Computed values

Rh6Mg4InGa (space group I4/mmm); r2SCAN meta-GGA; E_form -0.56 eV per atom
Ni4Cu3Al7 (space group Amm2); WC (remark: doubtful: it includes the strain energy of another functional's geometry); E_form -0.48 eV per atom
Al5P2Sb3 (space group I-4m2); mBEEF (remark: doubtful: it includes the strain energy of another functional's geometry); E_form -0.41 eV per atom
CaAlAsO (space group P63mc); HSE06 hybrid DFT; E_form -1.97 eV per atom
SnGeSi2O8 (space group P1); r2SCAN meta-GGA; E_form -2.32 eV per atom
Ti3W5O16 (space group P1); DFT (PBEsol); E_form -2.28 eV per atom
Ca4BiTe2Br (space group Cccm); BLYP+D3(BJ) (remark: doubtful: it includes the strain energy of another functional's geometry); E_form -1.78 eV per atom
FeTi2Si2 (space group C2/m); PET-OMat-S (machine-learned potential); E_form -0.72 eV per atom
BaLaNO (space group R3m); PBEsol+D3 (remark: doubtful: it includes the strain energy of another functional's geometry); E_form -1.96 eV per atom
Mg4TeS3 (space group Cm); r2SCAN meta-GGA; E_form -1.46 eV per atom
Ti2MoIr3Si3 (space group Amm2); r2SCAN meta-GGA; E_form -0.88 eV per atom
Cu3Au5In (space group Cm); PET-MAD-S 1.6 (machine-learned potential); E_form -0.04 eV per atom
KC2N5H4O6 (space group P1); SCAN+rVV10 (remark: doubtful: it includes the strain energy of another functional's geometry); E_form -0.55 eV per atom
La2CoPtO6 (space group P21/c); r2SCAN meta-GGA; E_form -2.38 eV per atom
TaV3Ga2C2 (space group P3m1); LAK (remark: doubtful: it includes the strain energy of another functional's geometry); E_form -0.54 eV per atom
Sr3Pd2As3 (space group Cmcm); r2SCAN+rVV10 (remark: doubtful: it includes the strain energy of another functional's geometry); E_form -1.11 eV per atom
Ti5Al11 (space group Pmm2); r2SCAN-L (remark: doubtful: it includes the strain energy of another functional's geometry); E_form -0.19 eV per atom
YMoN3 (space group P21/m); DFT (PBEsol); E_form -1.00 eV per atom
TaWNb2Co6Al6 (space group I4mm); PET-OMat-S (machine-learned potential); E_form -0.20 eV per atom
Ba2LiAg3Ge4 (space group P-4m2); PET-OMat-S (machine-learned potential); E_form -0.32 eV per atom
HfTi3Pt18In2 (space group I4mm); OFR2 (remark: doubtful: it includes the strain energy of another functional's geometry); E_form -0.80 eV per atom
La4BBrCl4 (space group C2/m); r2SCAN+SOC (remark: doubtful: it includes the strain energy of another functional's geometry); E_form -1.94 eV per atom
Pd4Au5 (space group I4/mmm); r2SCAN meta-GGA; E_form -0.10 eV per atom
Sr4Mg4Ga3Sn (space group Pm); LAK (remark: doubtful: it includes the strain energy of another functional's geometry); E_form -0.36 eV per atom